r²SCAN+D3(BJ) run on Bi3SbS6 [Cm, No. 8] (remark: doubtful: the cell and its end members may not have kept one structure) finished: formation energy referenced to the C2/m phases of Sb2S3 and Bi2S3 = 8.476 meV atom⁻¹
PBEsol run on MgKAs [P63mc, No. 186], silver replacing magnesium, 1-in-8 replacement (remark: doubtful: the moment doesn't fit the electron count, so bands are partly filled on this k-mesh) finished: total magnetization of the cell = 0.556 Bohr magnetons, maximum site-projected spin moment = 0.068 Bohr magnetons
PBEsol run on Sn2AuSb2(001) [C2/c, No. 15], film thickness 6.5 Å finished: work function φ = 4.37 eV
PBE run on scandium sesquioxide(10-11) [R-3c, No. 167], film thickness 8.9 Å finished: E_vac − E_CBM = 2.17 eV
PBE+D3(BJ) run on In2CTe(11-20) [R3m, No. 160], film thickness 8.0 Å finished: VBM depth below vacuum = 4.85 eV
LDA run on SnWMoTiS8 [P-1, No. 2] (remark: doubtful: it includes the strain energy of another functional's geometry) finished: formation energy referenced to the C2/m phases of TiMo2SnS8 and TiW2SnS8 = -1.148 meV atom⁻¹
r2SCAN run on Co [Fm-3m], Mn substituting for Co, 12.5% Mn finished: average DOS within approximately ±0.4 eV of the Fermi level = 0.694 states/eV per atom, spin polarization near the Fermi level = -51.41 %, total magnetization of the cell = 15.38 Bohr magnetons, maximum site-projected spin moment = 3.074 Bohr magnetons
PBEsol run on GeSi2C2Sn(11-20) [P3m1, No. 156], film thickness 5.2 Å finished: E_surf = 1.10 J/m2
PBE run on ZnMgO2 [Cm, No. 8], neutral vacant oxygen site (next to 3 Mg and 1 Zn), referenced to the elemental phases, 32 atoms per supercell, biaxial ε∥ = -2% in (10-10) finished: formation energy = 5.21 eV
PBE run on SnAlCuO4 [Imma, No. 74] (remark: doubtful) finished: average DOS within approximately ±0.4 eV of the Fermi level = 0.249 states/eV per atom, spin polarization near the Fermi level = -34.89 %
PBE run on HfGeZr2S8 [P-42m, No. 111], neutral vacant sulfur site (4-fold site), 24 atoms per supercell finished: greatest distance moved by any host atom = 0.487 Å
PBEsol run on Pt3PdGe2Si2 [Pm, No. 6] finished: average DOS within approximately ±0.4 eV of the Fermi level = 0.261 states/eV per atom, formation energy referenced to the Pmn21 phases of Pd2GeSi and Pt2GeSi = -11.55 meV atom⁻¹